| formula | space group | method | E_f [eV/atom] |
|---|---|---|---|
| ThRu3B2 | P6/mmm | r²SCAN | -0.5 |